Simulation summary

We ran transition-state theory on r²SCAN+rVV10 on the reaction N-H* + HfCp2Cl2 → N-Hf(C5H5)2Cl* + HCl (HfCp2Cl2 = dichlorobis(cyclopentadienyl)hafnium) at a full inhibitor layer of acetic acid (bound by AcOH + NH2* → C2H3O2* + NH3; 4.3 per nm²) on amorphous Si3N4 with 4.3 NH2 and 4.3 NH per nm² (1.16 nm² cell, gas at 10 Pa) (remark: not checked against measurements; a higher saddle may lie on the way; a spectator ligand has slipped on or left its metal; its edge-sharing tetrahedra may be unusually reactive; one patch of a glass that a learned potential made; the slab has a lower form; with estimated vibrations) and found that its log10(A / s⁻¹) for the reaction from the adsorbed state at 250 °C is 11.3 and its base-10 logarithm of the unimolecular rate constant from the adsorbed state in s⁻¹ at 250 °C is -23.3.

We ran HSE06-D3//r²SCAN+rVV10 on SiI4 on bare alpha-Al2O3(0001) (non-dissociative adsorption, θ = 0.73 nm⁻²) (remark: not checked against measurements; at best metastable, as a reacted form is lower in r2SCAN+rVV10) and found that its ΔE_ads (negative means binding) is -1.50 eV.

When the ligand transfer F* + Al(C2H5)3 → C2H5* + AlF(C2H5)2, which hands C2H5 to a top Ga atom (originally bonded to 3 F and 2 O) on fluorine-passivated β-Ga2O3(010) with 11.6 fluorine atoms per nm² (1.37 nm² surface cell) is calculated with ωB97M-V//r²SCAN+rVV10 (remark: not checked against measurements; a ligand has nearly transferred in the adsorbed state; the surface is metastable, as it has a lower form), the binding energy of the reactant on the surface before reaction (negative if bound) is -2.72 eV.

When Y solute atom at an Ru lattice site, coherent TB on (10-12), in hexagonal Ru (P63/mmc) is calculated with r2SCAN meta-GGA (remark: not checked against measurements; the reference site may not be converged), the ΔE_seg (smaller-volume site in the fault plane, negative = segregation favored) is 0.405 eV and the minimum segregation energy among sites near the fault, negative if attractive is -1.509 eV.

When gas-phase abstraction from SiH2I2 by atomic chlorine to form SiHI2 and HCl is calculated with transition-state theory with Eckart tunneling on ωB97M-V//ωB97X-D3(BJ) (remark: a lower saddle may exist; overstated, as the saddle lies below the reactants), the log₁₀ reaction probability per collision (100 °C, high-pressure limit) is -1.7, the log₁₀ reaction probability per collision (200 °C, high-pressure limit) is -1.8, the log₁₀ reaction probability per collision (300 °C, high-pressure limit) is -1.9 and the log₁₀ reaction probability per collision (400 °C, high-pressure limit) is -1.9.

When iron replacing silicon in low quartz (SiO2) (charge 0, spin 2, about C2 symmetry, nucleus: Fe with 4 O at 1.74 to 1.76 Å, part of the defect and with the most spin) is calculated with HSE06 hybrid DFT (remark: transition-metal guests' couplings missed their lab check; the orbital term is left out, and may be large), the principal value of A(⁵⁷Fe) closest to zero is -9.37 MHz, the ⁵⁷Fe hyperfine principal value of intermediate magnitude is -17.8 MHz, the ⁵⁷Fe hyperfine A-tensor principal value (largest in magnitude) is -19.6 MHz and the core polarisation contribution to the ⁵⁷Fe Fermi contact coupling is -28.6 MHz.

When the aqueous cleavage of the Si-Ge bond of Si(OSiH3)(GeH3)2-GeH3 (a cluster model of SiGe under its native oxide) by F⁻ (3 extra explicit H2O, [etchant] = 1 M, associative alternative to the lowest pathway found) is calculated with LC-ωPBE-D3(BJ)/SMD//B3LYP-D4 (remark: this method missed its lab check; rough, as a constrained structure stands in for a saddle; ωB97M-V's barriers for Ge and SiGe are far above those from measured etch rates), the overall free-energy barrier ΔG‡ (25 °C, largest climb from the reactants or any earlier minimum) is 86.8 kJ mol⁻¹.

We ran r²SCAN-D4//ωB97X-D3(BJ) on ion-pair production in the gas phase (e + ZrFCl2 → ZrCl2⁺ + F⁻ + e) (remark: not checked against measurements) and found that its reaction threshold energy from thermochemistry at 0 K is 10.74 eV.

We ran ωB97M(2)//PBE0-D3(BJ) on the gas-phase reaction Zn(nBu)Cl → ZnCl + nBu (remark: the same calculation in ωB97M-V missed its lab check) and found that its bond dissociation enthalpy at 298 K is 300.9 kJ mol⁻¹.

We ran transition-state theory on r²SCAN+rVV10 on the reaction [C5H9O2]* + HfCp(NMe2)3 → NMe2* + [C5H9O2]Hf(C5H5)(NMe2)2* (HfCp(NMe2)3 = (cyclopentadienyl)tris(dimethylamido)hafnium) at a full inhibitor layer of pivalic acid (bound by tBuCOOH + OH* → C5H9O2* + H2O; 3.3 per nm²) on amorphous HfO2 surface with an OH density of 6.7 nm⁻² (1.19 nm² supercell, gas pressure 10 Pa) (remark: not checked against measurements; from a constrained structure, not a true saddle; one patch of a glass that a learned potential made; the final products' energy is unknown; with estimated vibrations) and found that its log10(net TOF / s⁻¹) at 150 °C, without competing reactions is -33.3, its log10(net TOF / s⁻¹) at 250 °C, without competing reactions is -28.3 and its log10(net TOF / s⁻¹) at 350 °C, without competing reactions is -24.9.

When Y-doped wurtzite GaN with Y on 16.7% of cation sites ((0001) growth plane, +3% biaxial strain, disorder represented by a single quasi-random Ga40Y8N48 supercell) is calculated with DFT-LDA (remark: the same calculation in r2SCAN+rVV10 missed its lab check), the high-frequency dielectric constant perpendicular to the c axis is 6.36 and the ion-clamped dielectric constant parallel to c is 6.32.

We ran HSE06 on r²SCAN geometries on a Zn atom (bonded to 4 O; 3.80 Å from the defect) at an O vacancy holding one H (charge +1; as H on metal; the missing O was bonded to 2 In and 1 Zn; nearest metals Zn at 1.8 Å, In at 2.1 Å, In at 2.1 Å, Ga at 3.3 Å and Zn at 3.5 Å) in amorphous InGaZnO4 (cooled at 3 K/ps) (remark: such values missed their lab check; a learned potential made the glass) and found that its ⁶⁷Zn quadrupole coupling constant (C_Q) is -21.8 MHz.

When the reaction MoO(CH3)Cl2* → MoO(CH3)Cl* + Cl* on Mo(110) is calculated with r²SCAN+rVV10//rev-vdW-DF2 (remark: the same calculation in rev-vdW-DF2 missed its lab check; a bond is so stretched that an adsorbate may be little more than its pieces), the forward barrier E_a,fwd, referenced to the adsorbed reactant is 0.20 eV.

We ran a collision-limit estimate on ωB97M-V//PBE0-D3(BJ) on the gas-phase reaction SeEtCl → SeCl + Et (remark: not checked against measurements) and found that its upper-limit estimate of log10(k_∞ / s⁻¹) at T = 200 °C is -9.4, its upper-limit estimate of log10(k_∞ / s⁻¹) at T = 300 °C is -4.6 and its upper-limit estimate of log10(k_∞ / s⁻¹) at T = 400 °C is -1.1.

When tetrakis(dimethylamido)hafnium adsorbed on a full inhibitor layer of (dimethylamino)trimethylsilane (bound by SiMe3(NMe2) + H* → SiC3H9* + C2H7N; 2.5 per nm²) on amorphous RuO2 film on Ru(0001) bearing 3.8 OH/nm² (model of the native oxide on Ru) (1.57 nm² supercell) is calculated with r²SCAN+rVV10 (remark: one patch of a glass that a learned potential made), the nearest-neighbor distance from the molecule's Hf to inhibitor H is 3.21 Å, the vertical position of the precursor's Hf atom relative to the topmost non-hydrogen atom of the unperturbed layer, positive above is 2.9 Å and the Bader charge of the adsorbate is 0.14 e.

When the gas-phase reaction AsH2(vinyl) → AsH3 + C2H2 is calculated with CCSD(T)//PBE0-D3(BJ) (remark: not checked against measurements), the heat of reaction at 298 K (ΔH, negative if exothermic) is 139.8 kJ mol⁻¹.

We ran transition-state theory on optB88-vdW//r²SCAN+rVV10 on HfCl4 adsorbed on a full inhibitor layer of 3-hexyne (bound by hexyne → C6H9* + ½ H2; 2.8 per nm²), less one molecule per cell, on bare TiN(100) (1.78 nm² cell) (remark: not checked against measurements; its electronic state is in doubt; with estimated vibrations) and found that its molecular desorption activation energy from the local Arrhenius slope at 250 °C is 1.77 eV, its log10 of the first-order rate constant for molecular desorption in s⁻¹ at 150 °C is -3.1, its log10 of the first-order rate constant for molecular desorption in s⁻¹ at 250 °C is 0.9 and its log10 of the first-order rate constant for molecular desorption in s⁻¹ at 350 °C is 3.6.

We ran DD-PBE0 on HSE06 geometries on copper replacing titanium in anatase TiO2 (I41/amd) (charge -2, spin 1/2, about C2v symmetry, nucleus: Ti with 6 O at 1.86 to 2.01 Å, 3.71 Å from the atom with the most spin, mean of 2 alike) (remark: hardly checked against measurements for such a metal) and found that its ⁴⁷Ti Fermi contact term a_iso is -1.21 MHz and its dipolar hyperfine constant T for ⁴⁷Ti (A∥ = a_iso + 2T) is -0.43 MHz.

When gaseous GaCl2(OtBu) (name: (tert-butoxo)dichlorogallium) is calculated with ωB97M-V//ωB97X-D3(BJ), the ΔE_relax (cation, neutral geometry → cation geometry) is -0.79 eV and the energy change on structural relaxation of the anion after vertical electron attachment is -1.44 eV.

We ran B2GP-PLYP-D3(BJ)//ωB97X-D3(BJ) on gaseous IrI(CO)3 (name: tricarbonyliodoiridium) (remark: not checked against measurements) and found that its ionization energy without geometry relaxation is 8.68 eV, its adiabatic ionization potential is 8.77 eV and its adiabatic electron affinity E_ea is 1.80 eV.

When the gas-phase reaction Ta(NtBu)(NEtMe)3 → Ta(NtBu)(NHMe)(NEtMe)2 + C2H4 is calculated with transition-state theory on r²SCAN-D4//PBE0-D3(BJ) (remark: not checked against measurements), the log10 of the first-order rate coefficient at the high-pressure limit, in s⁻¹, at 200 °C is -16.5, the log10 of the first-order rate coefficient at the high-pressure limit, in s⁻¹, at 300 °C is -11.3 and the log10 of the first-order rate coefficient at the high-pressure limit, in s⁻¹, at 400 °C is -7.6.

When the second transition state in the aqueous cleavage of the Si-O bond of Si(C3H7)(OH)2-OSiH3 (a cluster model of a low-k film or a silane's monolayer) by F⁻ (3 further explicit waters, etchant at 1 mol/L, associative path; at this point: Si-O breaks) is calculated with ωB97M-V/SMD//B3LYP-D4, the Wiberg bond index of the Si–O bond to the leaving group is 0.23, the IAO partial charge of the central Si is 1.83 e and the charge of the departing O atom in the intrinsic atomic orbital basis is -1.03 e.

When gaseous Al(C2H6Te)Br3 (C2H6Te has SMILES C[Te]C) (from the crystal with space group Pbcm, 4 formula units per primitive cell) is calculated with rev-vdW-DF2, the dipole moment magnitude is 6.47 D, the lowest harmonic vibrational frequency is 23 cm^-1, the average length of the Al–Br bonds is 2.291 Å and the average length of the Al–Te bonds is 2.735 Å.

We ran PBEsol + Boltzmann transport on fluorite-type PtGa2 (Fm-3m) (remark: the same calculation in r2SCAN missed its lab check) and found that its intrinsic (phonon-limited) resistivity ρ at 295 K is 10.9 μΩ·cm, its intrinsic (phonon-limited) resistivity ρ at 373 K is 13.9 μΩ·cm and its intrinsic (phonon-limited) resistivity ρ at 673 K is 25.5 μΩ·cm.

We ran ωB97M-V/C-PCM//B3LYP-D4 on OH⁻-induced splitting of Si(NH2)3-NHBH2 (SiBN model cluster) at its Si–N bond under aqueous conditions (3 extra explicit H2O, [etchant] = 1 M, associative pathway) (remark: this method missed its lab check; the change with temperature is unreliable; ωB97M-V's Si-N barriers are far below those from measured etch rates) and found that its lg(k/s⁻¹) per bond from Eyring theory at 80 °C and c(etchant) = 1 mol/L is 0.3.

We ran ωB97M-V//ωB97X-D3(BJ) on gaseous TiF⁺ (cation of: titanium monofluoride) and found that its lowest-energy spin multiplicity is 3.

We ran B2GP-PLYP-D3(BJ)//ωB97X-D3(BJ) on the gas-phase ion-pair formation e⁻ + SeMe(CF3) → SeMe⁺ + CF3⁻ + e⁻ (remark: not checked against measurements) and found that its reaction threshold energy from thermochemistry at 0 K is 9.82 eV.

We ran r2SCAN meta-GGA on c-Si (Fd-3m) containing 1.5×10²¹ N atoms per cm³ on lattice sites (3.12 at.%) (periodically repeated neutral impurity with 3m point symmetry, at the pure host's r2SCAN lattice constants, SOC not included) (remark: not checked against measurements; another form is close in energy, and other methods may prefer it) and found that its doping-induced energy shift of the lowest sublevel of the split minority-spin conduction band minimum is -0.151 eV, its spectral weight of the lowest level of the split conduction band edge (minority spin) is 55 %, its doping-induced energy shift of the second-lowest CBM sublevel, minority spin is 0.364 eV and its spectral weight of the second-lowest-energy component of the split conduction band minimum in the minority-spin channel is 34 %.

We ran DFT (PBEsol) on monoclinic (P21/c) ZrO2 where Al and Ge occupy 6.25% and 3.12% of the cation sites and compensating vacancies occupy 1.56% of the O sites (σ = 0, single SQS configuration, Zr29Al2GeO63) and found that its mean static dielectric constant at fixed strain is 20.2, its lowest principal static κ at fixed strain is 17.6, its intermediate principal value of the clamped static dielectric tensor is 20.6 and its highest principal static relative permittivity at constant strain is 22.3.

We ran ωB97M-V//ωB97X-D3(BJ) (ωB97X-V for some structures) on the gas-phase reaction MoCl5 + cyclo[CH2SiH2CH2SiH2] → Mo(CH2SiH2CH2SiH2Cl)Cl4 (second reactant: a molecular model of a carbosilane ring of two Si; surface modeled: a low-k organosilicate) (remark: not checked against measurements) and found that its H(TS) − H(separated reactants) at 298 K on the doublet (S = 1/2) surface is 73.7 kJ mol⁻¹.

When SiH2I on the Si-terminated (111) surface of NiSi2 is calculated with rev-vdW-DF2, the shortest adsorbate-surface Si-Si bond length is 2.33 Å, the d_Si–H of the adsorbed species is 1.50 Å and the d_Si–I of the adsorbed species is 2.49 Å.

When near-interface H interstitial in the o-Hf0.5Zr0.5O2(100)/a-SiO2 stack (4.0 Å into the orthorhombic Hf0.5Zr0.5O2 from interface 2, bonded to 1 O at charge +1, bonded to 2 Hf + 1 Zr at charge -1) is calculated with HSE06 hybrid DFT (remark: one site in one model; a metastable level; the H stays a proton, with its electrons on the stack's own atoms; this method missed its lab check), the thermodynamic charge-state transition energy (0/-1) measured from the valence band top of amorphous SiO2 is 3.34 eV and the thermodynamic transition level (0/-1), energy below the conduction band minimum of amorphous SiO2 is 4.13 eV.